First-principles data

According to r²SCAN, Sc6PdZn5 [Cmmm] has an absorption cross section per unit volume of a small sphere in water from 400 to 700 nm of 20 μm²/μm³ and an absorption cross section per unit volume of a small sphere in water from 700 to 1350 nm of 8.5 μm²/μm³. At the r²SCAN level, LaRhGa4Ge2 [P4/mmm] shows an absorption cross section per unit volume of a small sphere in water from 400 to 700 nm of 13 μm²/μm³ and an absorption cross section per unit volume of a small sphere in water from 700 to 1350 nm of 4.2 μm²/μm³. According to r2SCAN+rVV10, PbInSr2P [P2_1/m, no. 11] has an absorption cross section per unit volume of a small sphere in water from 400 to 700 nm of 17 μm²/μm³ and an absorption cross section per unit volume of a small sphere in water from 700 to 1350 nm of 3.2 μm²/μm³. At the r²SCAN level, Sn2CuZr6 [P-62m, no. 189] shows an absorption cross section per unit volume of a small sphere in water from 400 to 700 nm of 16 μm²/μm³ and an absorption cross section per unit volume of a small sphere in water from 700 to 1350 nm of 5.3 μm²/μm³. According to r²SCAN, Au3InGaSn [P21/m] has an absorption cross section per unit volume of a small sphere in water from 400 to 700 nm of 9.0 μm²/μm³ and an absorption cross section per unit volume of a small sphere in water from 700 to 1350 nm of 2.1 μm²/μm³. According to r2SCAN+rVV10, Bi6Y5Ca [C2/m, no. 12] has an absorption cross section per unit volume of a small sphere in water from 400 to 700 nm of 12 μm²/μm³ and an absorption cross section per unit volume of a small sphere in water from 700 to 1350 nm of 7.0 μm²/μm³. According to r²SCAN, Ga4In5Ag [P4/mmm, no. 123] has an absorption cross section per unit volume of a small sphere in water from 400 to 700 nm of 3.3 μm²/μm³ and an absorption cross section per unit volume of a small sphere in water from 700 to 1350 nm of 0.96 μm²/μm³. At the r²SCAN level, Ag2Pt15La2 [R-3m, no. 166] shows an absorption cross section per unit volume of a small sphere in water from 400 to 700 nm of 14 μm²/μm³ and an absorption cross section per unit volume of a small sphere in water from 700 to 1350 nm of 4.3 μm²/μm³.